Calculated properties

With DFT (LDA), we obtain for Zn-Ta co-doped h-BN-like GaN (33.3% Zn, 16.7% Ta of cation sites), constrained to be planar (stress-free, one quasi-random Ga24Zn16Ta8N48 cell) (remark: not checked against measurements) an a of 3.349 angstrom and a lattice parameter c of 4.645 angstrom.